KGaO2 (Pna21) / r2SCAN / computed least direct gap: 3.82 eV